{"formula": "wurtzite GaN", "sg": "P63mc", "case": "Mn on Ga's site next to O on N's site, charge 0, spin 5/2, about Cs symmetry, nucleus: Ga with 4 N at 1.90 to 1.96 Å, 3.2 Å from the atom with the most spin", "xc": "HSE06", "quadrupole coupling eQVzz/h of ⁶⁹Ga [MHz]": -11.4, "field-gradient asymmetry η": 0.60, "net spin on the atom (in its Voronoi cell) [electrons]": 0.009, "net s spin on the atom (in its PAW sphere) [electrons]": 0.002, "net p spin on the atom (in its PAW sphere) [electrons]": 0.004, "net d spin on the atom (in its PAW sphere) [electrons]": 0.002}
{"formula": "ordered Hf0.5Zr0.5O2", "sg": "Pc", "case": "Ta_Hf-O_i pair, polar orthorhombic phase, Hf and Zr in alternate (001) planes, charge -2, spin 1/2, about C1 symmetry, nucleus: Zr with 7 O at 2.03 to 2.30 Å, 3.42 Å from the atom with the most spin", "xc": "r²SCAN on HSE06 geometries", "remark": "hardly checked against measurements for such a metal; the isotropic part is numerically unsure by about 3 MHz; the isotropic part lacks core polarization; in a test radical the isotropic part was over 25% off the all-electron value", "isotropic ⁹¹Zr hyperfine coupling a [MHz]": -1.72}
{"formula": "PtSSe (S/Pt/Se, bottom to top) atop monolayer HfS2, AbC AcB stacking", "case": "stacking listed bottom to top, anions in uppercase, layers strained to a common in-plane lattice constant", "xc": "rev-vdW-DF2", "remark": "not checked against measurements", "valence band maximum relative to the vacuum above [eV]": -5.583, "conduction band minimum relative to the vacuum above [eV]": -4.715}
{"formula": "amorphous GaZnO_x (Ga/Zn = 2/1)", "case": "H atom (neighbours Ga at 1.61 Å (which has 4 O), Zn at 1.87 Å (4 O); nearest O at 2.43 and 2.46 Å) at an O vacancy with one H 2.5 Å away (charge -1; as H on metal; the missing O was bonded to 2 Ga and 2 Zn; the metals nearest to the vacant site are Zn at 1.6 Å, Ga at 2.1 Å, Ga at 2.2 Å, Zn at 2.4 Å and Ga at 3.6 Å)", "xc": "HSE06 on r²SCAN geometries", "remark": "such values missed their lab check, which had only other elements; a learned potential made the glass; metals trap two of the electrons", "quadrupole coupling C_Q of ²H [MHz]": 0.080, "field-gradient asymmetry η": 0.22}
{"formula": "amorphous In-Ga-Zn oxide (In:Ga:Zn = 1:3:2)", "case": "O atom (bonded to 1 In, 1 Ga and 2 Zn; 3.04 Å from the defect) at an O vacancy (charge 0; the missing O was bonded to 2 Ga and 1 Zn; nearest metals Ga at 1.5 Å, Ga at 1.5 Å, Zn at 2.0 Å, Ga at 2.9 Å and Zn at 3.5 Å)", "xc": "HSE06 on r²SCAN geometries", "remark": "such values missed their lab check; a learned potential made the glass", "quadrupole coupling C_Q of ¹⁷O [MHz]": -2.86}
{"formula": "amorphous-phase AlF3", "case": "reaction Al* + 3 F* + 2 NH3(g) → Al vacancy + AlF3(NH3)2(g) at a top Al atom (originally bonded to 5 F), A = 1.39 nm² per surface cell", "xc": "ωB97M-V//r²SCAN+rVV10", "remark": "not checked against measurements; one site of one small amorphous model", "overall reaction energy per atom removed [eV]": 1.48}
{"formula": "SiH2I2* dissociation to SiHI2* + H* on the Ru/Si termination of CsCl-type RuSi(110), I-precovered at 5.1 nm⁻²", "case": "lateral cell area: 0.97 nm²", "xc": "optB88-vdW//rev-vdW-DF2", "remark": "the same calculation in rev-vdW-DF2 missed its lab check on clean surfaces' barriers; the layer rearranges into a higher form than its reference, and a lower one may exist", "reverse activation barrier from the separately adsorbed products [eV]": 0.63}
{"formula": "orthorhombic nickel monosilicide", "sg": "Pnma", "case": "unsupported 1.11-nm-thick nanosheet with (001) faces, made, 16-atomic-layer slab, Si-terminated on both sides, unrelaxed spacing of 0.59 Å to the subsurface Ni layer, ordered O adlayer of 5.9 atoms/nm² on the top surface", "xc": "RPBE on rescaled r²SCAN geometries", "remark": "not checked against measurements", "adsorption energy per O atom (against ½ O2, negative if bound, without zero-point energy) [eV]": -2.65}
{"formula": "hydrogen interstitial (H_i) in a-In-Si-Zn-O with In:Si:Zn = 3:1:2", "xc": "r2SCAN", "remark": "a learned potential made the glass; the activation energy is too high, to judge by measurements on In-Ga-Zn oxides", "standard deviation over samples of the long-range migration barrier from the deepest site (charge +1) [eV]": 0.09}
{"formula": "gaseous TiHCl", "case": "name: chlorohydridotitanium", "xc": "G0W0@ωB97X-D3(BJ)//ωB97X-D3(BJ)", "remark": "not checked against measurements", "binding energy of occupied level 1 (counted from the highest, with levels of like energy grouped) [eV]": 8.1, "binding energy of occupied level 2 (counted from the highest, with levels of like energy grouped) [eV]": 9.2, "binding energy of occupied level 3 (counted from the highest, with levels of like energy grouped) [eV]": 10.3, "binding energy of occupied level 4 (counted from the highest, with levels of like energy grouped) [eV]": 10.4, "binding energy of occupied level 5 (counted from the highest, with levels of like energy grouped) [eV]": 11.6, "binding energy of occupied level 6 (counted from the highest, with levels of like energy grouped) [eV]": 12.5}
{"formula": "initially bare rutile SnO2(110), after adsorbing 1.6 HF per nm²", "case": "1.29 nm² cell", "xc": "HSE06//r²SCAN+rVV10", "remark": "sensitive to the slab's thickness", "highest occupied level of the slab's upper half (relative to vacuum) [eV]": -8.83, "lowest unoccupied level of the slab's upper half (relative to vacuum) [eV]": -6.22}
{"formula": "hydroxylated alpha-phase Al2O3 (0001) with 15.3 × 10¹⁴ bridging OH groups per cm²", "case": "surface O atom (bonded to 2 Al, and to Ta of the adsorbate; 0.1 Å above the adsorbate-free surface's top heavy atom; one of 2 alike) beside the adsorbed product of the step O-H* + O-TaCl4* → (O)2TaCl3* + HCl (earlier: TaCl5 binds at O-H and loses Cl as HCl), adsorbate coverage of 0.73 per nm²", "xc": "PBEsol ΔSCF on r²SCAN+rVV10 geometries", "remark": "its lab check passed, but had no case like this; the product may have lower forms", "core-level O 1s binding energy (from the vacuum level of the adsorbate-free surface, calibrated to one measured line) [eV]": 534.61, "core-level O 1s binding-energy shift (relative to the substrate's own line) [eV]": 0.26}
{"formula": "adsorbate-free Ir(111) surface", "case": "ordered monolayer of the phosphonic acid C12H24F3O3P (R-PO(OH)2 → RPO3H* + ½ H2, R = 12,12,12-trifluorododecyl)", "xc": "optB88-vdW on rev-vdW-DF2 geometries", "remark": "not checked against measurements; a thicker slab probably binds a little more strongly; a small difference, which magnifies errors", "reaction energy per added molecule (on going from 3.14 to 3.93 per nm², negative if favourable) [eV]": -3.0, "reaction energy per added molecule (on going from 3.93 to 4.49 per nm², negative if favourable) [eV]": -2.6}
{"formula": "MoF6 adsorbed on Mo(110) precovered with 14.3 Al per nm²", "case": "1.12 nm² cell", "xc": "RPBE//rev-vdW-DF2", "remark": "the same calculation in rev-vdW-DF2 missed its lab check on clean surfaces; an adsorbed state may be short-lived", "adsorption energy (negative if bound) [eV]": -2.51, "change in adsorption energy from the clean surface (positive if weaker) [eV]": -1.05}
{"formula": "otherwise bare AlN(0001) with a 2x2 array of Al adatoms", "case": "reaction B(C2H5)3(g) → B(C2H5)2* + C2H5* (dissociative adsorption; B(C2H5)2 goes to the Al adatom and C2H5 to the Al rest atom) at an adatom and the nearest rest atom (bare Al and bare Al), lateral cell size 1.00 nm²", "xc": "r²SCAN+rVV10", "change in the cell's outward dipole (at the transition state, from the surface before the step) [e Å]": 0.40, "Hirshfeld charge of the reacting B atom (at the transition state) [e]": 0.02, "Hirshfeld charge of the reacting C atom (at the transition state) [e]": -0.15, "change in the cell's outward dipole (with the products adsorbed, from the surface before the step) [e Å]": 0.42}
{"formula": "cubic magnesium oxide", "sg": "Fm-3m", "case": "N_O-Ti_Mg pair, charge 0, spin 1/2, about C4v symmetry, nucleus: Ti with 1 N at 1.89 Å and 5 O at 2.13 to 2.20 Å, part of the defect and with the most spin", "xc": "DD-PBE0 on HSE06 geometries", "remark": "transition-metal guests' couplings missed their lab check; the orbital term is left out, and may be large", "axial ⁴⁷Ti hyperfine coupling b (A∥ = a + 2b) [MHz]": 17.2}
{"formula": "solid Bi(C7H14NS2)3 (C7H14NS2 has SMILES CCCCN(CC)C(=S)[S-])", "case": "molecular crystal, SG P-1, 2 f.u./primitive cell", "xc": "rev-vdW-DF2", "remark": "this method missed its lab check on differences between like compounds; probably too high, as the crystal has no thermal expansion or disorder; a very soft mode may overstate the entropy and pressure", "sublimation entropy at 298 K and 1 bar [J/(mol K)]": 336}
{"formula": "amorphous InGaO_x (In/Ga = 2/1)", "case": "In atom (bonded to 7 O; to 6 O without the defect; 3.50 Å from the defect) at interstitial H (charge -1; as a hydroxyl; nearest metals In at 2.5 Å, Ga at 2.7 Å, In at 2.8 Å, In at 2.8 Å and Ga at 2.9 Å)", "xc": "HSE06 on r²SCAN geometries", "remark": "such values missed their lab check, which had only other elements; a learned potential made the glass; it may ionize in a larger cell; metals trap two of the electrons, and in HSE06 such forms are almost never as stable as charge +1; includes a lasting rearrangement of the glass", "quadrupole coupling C_Q of ¹¹⁵In [MHz]": 181}
{"formula": "uncovered (110) surface of GeO2 with the rutile structure", "case": "ordered monolayer of the carboxylic acid C13H26O2 (R-COOH → RCOO* + H*, R = dodecyl, H* on a surface anion)", "xc": "rev-vdW-DF2", "remark": "this kind of calculation missed its lab check; sensitive to the slab's thickness; at one density or more, protons moved, so the layer isn't quite the equation's product", "packing density with the lowest energy per molecule (out of 2.8, 3.74 and 4.2) [molecules/nm²]": 3.74}
{"formula": "zinc-blende gallium arsenide", "sg": "F-43m", "case": "Ga_As center, total magnetization (μB): 3 for q = +1, 2 for q = 0", "xc": "DD-r²SCAN", "remark": "the spin is unsure", "transition level above valence band (+1/0) [eV]": 0.09, "transition level below conduction band (+1/0) [eV]": 1.26}
{"formula": "gaseous BMe2(OEt)", "case": "name: ethoxydimethylborane", "xc": "G0W0@ωB97X-D3(BJ)//ωB97X-D3(BJ)", "binding energy of occupied level 7 (counted from the highest, with levels of like energy grouped) [eV]": 14.2, "binding energy of occupied level 8 (counted from the highest, with levels of like energy grouped) [eV]": 14.4, "binding energy of occupied level 9 (counted from the highest, with levels of like energy grouped) [eV]": 14.7, "binding energy of occupied level 10 (counted from the highest, with levels of like energy grouped) [eV]": 15.0, "binding energy of occupied level 11 (counted from the highest, with levels of like energy grouped) [eV]": 16.4, "binding energy of occupied level 12 (counted from the highest, with levels of like energy grouped) [eV]": 17.6}
{"formula": "Fe on Si's site near the interface of pseudomorphic Si0.75Ge0.25 on Si(001)", "case": "distance from interface 1 into Si0.75Ge0.25 = 2.1 Å, 4 bonds to Si", "xc": "HISS", "remark": "one site in one model; shallow levels aren't counted", "stable charge with the Fermi level at the VBM of Si0.75Ge0.25 [e]": 0.00, "stable charge with the Fermi level at the CBM of Si0.75Ge0.25 [e]": -2}
{"formula": "dicobalt hexacarbonyl tert-butylacetylene adsorbed on bare InP(110)", "case": "molecular adsorbate, areal density 0.68 nm⁻²", "xc": "HSE06-D3//r²SCAN+rVV10", "remark": "the same calculation in r2SCAN+rVV10 missed its lab check", "adsorption energy (negative if bound) [eV]": -1.02}
{"formula": "gas-phase oxidative addition of HI to RuCl2(CO)2 to form RuHCl2I(CO)2", "xc": "r²SCAN-D4 on a saddle from the learned potential OrbMol-v2", "remark": "not checked against measurements; DFT didn't confirm this saddle", "transition-state electronic energy relative to the separated reactants (singlet path, step 2 of 2) [kJ/mol]": 34.5}